{"formula": "Pt2Ag5H4", "sg": "P4/mmm", "case": "(001) surface", "xc": "r²SCAN+D4", "work function Φ [eV]": 4.58}
{"formula": "Be₃Ge", "sg": "P-3, trigonal", "case": "without spin polarization", "xc": "r2SCAN meta-GGA", "density ρ [g cm⁻³]": 3.57, "cohesive energy E_c [eV/atom]": 3.68, "D(E_F) [per eV per atom]": 0.109}
{"formula": "CaCoN", "sg": "P4₂/mmc, tetragonal", "case": "temperature: 300", "xc": "Boltzmann equation in r²SCAN", "remark": "without scattering by spins", "isotropic average of the lattice thermal conductivity tensor at 300 K (Boltzmann transport, r2SCAN meta-GGA) [W/(m·K)]": 21.95, "smallest principal value of the lattice thermal conductivity tensor at 300 K calculated with the r²SCAN functional [W/(m·K)]": 7.50, "κ_L,max/κ_L,min (r2SCAN, 300 K)": 3.9}
{"formula": "NaPbLaTe₃", "sg": "Imm2, orthorhombic", "case": "temperature: 300", "xc": "Boltzmann equation in r²SCAN+rVV10", "isotropic average of the lattice thermal conductivity tensor at 300 K (Boltzmann transport, r2SCAN meta-GGA) [W/(m·K)]": 1.47, "minimum principal component of κ_ph(300 K) from the BTE at the r²SCAN level [W/(m·K)]": 0.88, "lattice thermal conductivity anisotropy ratio κ_max/κ_min at 300 K (BTE, r2SCAN)": 2.65, "average phonon broadening relative to mode frequency at 300 K from the BTE with the r2SCAN functional [%]": 4.06, "Wigner coherence term as a fraction of the total lattice thermal conductivity at 300 K (r2SCAN, Boltzmann transport) [%]": 7.96}
{"formula": "Co₆Ni₉Ga", "sg": "R-3m, rhombohedral", "xc": "r2SCAN meta-GGA", "enthalpy of formation [eV/atom]": -0.01}
{"formula": "Ga₂OCl₄", "sg": "P-1, triclinic", "xc": "r²SCAN+rVV10", "enthalpy of formation [eV/atom]": -1.52}
{"formula": "NaPbAt₃", "sg": "Imm2, orthorhombic", "xc": "r²SCAN+rVV10", "compression modulus [GPa]": 15}
{"formula": "Li₄Ag₃Sb₂", "sg": "P3m1, trigonal", "xc": "r2SCAN meta-GGA", "volume per atom [Å^3/atom]": 18.1}
{"formula": "BaSnP2", "sg": "I-42d", "xc": "HSE06+D3", "enthalpy of formation [eV/atom]": -0.69}
{"formula": "PtI₂", "sg": "Cmce, orthorhombic", "xc": "HSEsol", "calculated minimum vertical gap between the valence and conduction bands [eV]": 0.52, "calculated band gap including spin-orbit coupling [eV]": 0.46, "density ρ [g cm⁻³]": 7.14, "E_compound − E_competing phases [meV/atom]": 55, "observed": "PtI2 (P21/c): density 7.65 g/cm³"}
{"formula": "(010) ReRuOs surface", "sg": "P2₁/m, monoclinic", "xc": "r2SCAN meta-GGA", "work function Φ [eV]": 4.99}
{"formula": "Dy₂LuPbB", "sg": "P4/mmm, tetragonal", "xc": "Meep, on r²SCAN", "WGP extinction ratio at 365 nm [dB]": 40.2, "wire-grid polarizer transmittance at 365 nm [%]": 64}
{"formula": "BaYbMg₃F₁₀", "sg": "P2₁/c, monoclinic", "xc": "r2SCAN meta-GGA", "rigidity modulus [GPa]": 35, "tensile modulus [GPa]": 90}
{"formula": "L10 NiPd", "xc": "r2SCAN meta-GGA", "enthalpy of formation [eV/atom]": 0.04}
{"formula": "Cs2Te2S", "sg": "Cc", "case": "(101) surface", "xc": "r²SCAN+rVV10", "surface energy per unit area [J m⁻²]": 0.28}
{"formula": "K3CdZn2P3", "sg": "Cmcm", "case": "temperature: 300", "xc": "Boltzmann equation in PET-MAD, on a structure that the potential relaxed and DFT didn't", "ratio of coherences' conductivity κ_C to total lattice thermal conductivity at 300 K (Boltzmann equation, machine-learned force field) [%]": 5.56, "four-phonon scattering rate normalized to the total rate for heat-carrying phonons at 300 K (BTE with MLP force constants) [%]": 12.7, "mean free path above which phonons carry half of the heat at 300 K (Boltzmann transport, machine-learned potential) [nm]": 29.3, "κ_L along a at 300 K (MLIP, BTE) [W/(m·K)]": 3.90, "lattice contribution to the thermal conductivity along b at 300 K (Boltzmann transport, ML interatomic potential) [W/(m·K)]": 4.18, "lattice thermal conductivity κ_L in the c direction at 300 K from the phonon BTE with a machine learning interatomic potential [W/(m·K)]": 1.53}